{"formula": "PdPtAs4", "sg": "P-1", "case": "1 + 1 superlattice", "xc": "GGA-PBEsol", "volume [Å³ per atom]": 19}
{"formula": "FeCo₂", "sg": "P6̄m2", "xc": "WC", "net moment [μB per atom]": 1.8}
{"formula": "SnSSe", "case": "nanosheet", "xc": "PBEsol+D3(BJ)+SOC", "remark": "doubtful", "ionization potential [eV]": 6.2}
{"formula": "NiPtFe2", "sg": "P4/mmm", "case": "2 + 2 superlattice", "xc": "GGA-PBE", "largest spin moment on one atom [μB]": 2.859}
{"formula": "TiGaAl2Sb2As2", "sg": "P-4m2", "case": "2 + 2 superlattice", "xc": "PET-OMat-S (machine-learned potential)", "bulk modulus [GPa]": 54}
{"formula": "GeBiSbTe₄", "case": "nanosheet, two layers, turned 180°, Te over Ge", "xc": "rev-vdW-DF2", "remark": "doubtful", "ionization potential [eV]": 5.4}
{"formula": "ScInB₂N₄", "sg": "P3m1", "case": "1 + 1 superlattice", "xc": "SCAN", "mean electron mass [electron masses]": 0.37}
{"formula": "Ge₂SiCAs₄O₂", "sg": "P1", "case": "1 + 1 superlattice", "xc": "GGA-PBEsol", "hole mass (harmonic mean over directions) [m_e]": 0.418}
{"formula": "AlGaPAs", "sg": "P3m1", "case": "3 + 3 superlattice", "xc": "DFT-LDA", "remark": "doubtful: it includes the strain energy of another functional's geometry", "energy of formation [eV per atom]": -0.4}
{"formula": "Sn₂Ge₂S₃Se₄Te", "sg": "P3m1", "case": "2 + 2 superlattice", "xc": "DFT-LDA", "density of states within about 0.4 eV of the Fermi level [states/eV per atom]": 0.301}
{"formula": "HfZrTi2Ge4", "sg": "P2/m", "case": "2 + 2 superlattice", "xc": "GGA-PBEsol", "density of states within about 0.4 eV of the Fermi level [states/eV per atom]": 0.535}
{"formula": "TiTa2VC2", "sg": "Pm", "xc": "PET-MAD-S 1.6 (machine-learned potential)", "energy of formation [eV per atom]": -0.7}